Task: estimate the SOGGA result for Li2MnZrSe4 [P2/m, monoclinic] (ferromagnetic configuration).
Answer: electronic density of states near the Fermi level (within about 0.4 eV) 0.205 states/eV per atom, spin polarization around the Fermi energy 41.73 % and highest spin moment of any atom 4.231 μ_B

Q: What does HSE06 hybrid DFT give for MoW5Ir4Ni2 [Cm, monoclinic]?
A: The electronic density of states near the Fermi level (within about 0.4 eV) is 0.575 states/eV per atom.

Task: estimate the vdW-DF-C09 result for Al2Ni [Pnma].
Answer: electronic density of states near the Fermi level (within about 0.4 eV) 0.251 states/eV per atom

Q: What does optB88-vdW give for NbNi2Al8 [Immm] (remark: doubtful: the average over energy may be far from the value at the Fermi level itself, and can even change the other way)?
A: The electronic density of states near the Fermi level (within about 0.4 eV) is 0.317 states/eV per atom.

Task: estimate the DFT (PBEsol) result for CoNiAg14 [Cmmm, orthorhombic].
Answer: electronic density of states near the Fermi level (within about 0.4 eV) 0.551 states/eV per atom, spin polarization around the Fermi energy -27.33 % and highest spin moment of any atom 1.698 μ_B

Q: What does DFT-LDA give for Pt3ZrTeSe7 [P3m1, trigonal] (under 2 GPa pressure)?
A: The electronic density of states near the Fermi level (within about 0.4 eV) is 0.305 states/eV per atom.

Q: What does r2SCAN meta-GGA give for ScTi3Bi2P2 [P3m1] (P3m1 order with 24% unlike pairs) (remark: doubtful: a label or description may not fit the structure that was computed)?
A: The electronic density of states near the Fermi level (within about 0.4 eV) is 0.623 states/eV per atom.

Q: What does r2SCAN meta-GGA give for SnPtTe4 [Imma, orthorhombic] (remark: doubtful)?
A: The electronic density of states near the Fermi level (within about 0.4 eV) is 0.333 states/eV per atom.

Q: What does DFT (PBEsol) give for Ca2Ta2Ni11Pd [I4/mmm, tetragonal]?
A: The electronic density of states near the Fermi level (within about 0.4 eV) is 0.864 states/eV per atom.

Task: estimate the DFT (PBEsol) result for Ba2Nb5O9 [P4/mmm, tetragonal] (+2.25% biaxial strain parallel to (100)).
Answer: electronic density of states near the Fermi level (within about 0.4 eV) 0.222 states/eV per atom, strain energy per atom 16.60 meV per atom and mean in-plane stress σ∥ (positive = tensile) 8.602 GPa

Q: What does HSE06 hybrid DFT give for Fe2IrZn [Cmmm, orthorhombic] (uud state)?
A: The electronic density of states near the Fermi level (within about 0.4 eV) is 0.346 states/eV per atom, the spin polarization around the Fermi energy is 0.01 % and the highest spin moment of any atom is 3.197 μ_B.

Q: What does rev-vdW-DF2 give for Hf2ZrTiSe8 [P2, monoclinic]?
A: The electronic density of states near the Fermi level (within about 0.4 eV) is 0.237 states/eV per atom.

Q: What does r2SCAN meta-GGA give for Sr3Ru2O7 [I4/mmm, tetragonal]?
A: The electronic density of states near the Fermi level (within about 0.4 eV) is 0.258 states/eV per atom, the spin polarization around the Fermi energy is -82.55 % and the highest spin moment of any atom is 1.252 μ_B.

Q: What does r2SCAN meta-GGA give for SrRuSe3 [Pnma, orthorhombic]?
A: The electronic density of states near the Fermi level (within about 0.4 eV) is 0.904 states/eV per atom, the polycrystalline shear modulus in the Voigt-Reuss-Hill approximation is 20.82 GPa, the Young's modulus (Voigt–Reuss–Hill average) is 56.54 GPa, the Poisson's ratio νH in the Hill approximation is 0.358, the speed of sound (longitudinal, polycrystalline) is 3.865 km/s and the polycrystalline shear wave velocity is 1.819 km/s.

Task: estimate the r2SCAN meta-GGA result for VMoPd10 [C2/m, monoclinic].
Answer: electronic density of states near the Fermi level (within about 0.4 eV) 0.934 states/eV per atom, spin polarization around the Fermi energy 10.51 % and highest spin moment of any atom 1.723 μ_B

Task: estimate the r2SCAN meta-GGA result for TiPdGe [Pnma] (-1% biaxial strain in the (100) plane).
Answer: electronic density of states near the Fermi level (within about 0.4 eV) 0.393 states/eV per atom, strain energy per atom 2.940 meV per atom and mean in-plane stress σ∥ (positive = tensile) -2.992 GPa

Q: What does DFT (PBEsol) give for Au2Sn3Pb [Pn-3m] (remark: doubtful)?
A: The electronic density of states near the Fermi level (within about 0.4 eV) is 0.564 states/eV per atom.

Q: What does DFT-LDA give for Rh2Al3In3 [Pmc21, orthorhombic] (under 4 GPa pressure)?
A: The electronic density of states near the Fermi level (within about 0.4 eV) is 0.355 states/eV per atom.

Task: estimate the GAM result for Ca6SiGe5 [C2, monoclinic].
Answer: electronic density of states near the Fermi level (within about 0.4 eV) 0.511 states/eV per atom

Q: What does SCAN+rVV10 give for Ga3B4N4P3 [R3m, rhombohedral] (under 3 GPa pressure)?
A: The electronic density of states near the Fermi level (within about 0.4 eV) is 0.090 states/eV per atom.

Q: What does HSE06 hybrid DFT give for Ta2NbW5 [Cmmm, orthorhombic]?
A: The electronic density of states near the Fermi level (within about 0.4 eV) is 0.468 states/eV per atom.

Q: What does r2SCAN-L give for InGaSe2 [R-3m, rhombohedral]?
A: The electronic density of states near the Fermi level (within about 0.4 eV) is 0.212 states/eV per atom.

Q: What does HISS give for ReSnTeS2Se [Cm, monoclinic]?
A: The electronic density of states near the Fermi level (within about 0.4 eV) is 0.264 states/eV per atom.

Q: What does DFT-LDA give for TaMo2PtSe8 [P2/m, monoclinic]?
A: The electronic density of states near the Fermi level (within about 0.4 eV) is 0.616 states/eV per atom.